formula & space group & system & method & transverse speed of sound in a polycrystal [km/s] & elastic Debye temperature [K] \\
\hline
MoN$_{2}$Ti & Imm2, no. 44 & -1.6% isotropic strain within the (001) plane & DFT-PBEsol & 5.939 & 927.8 \\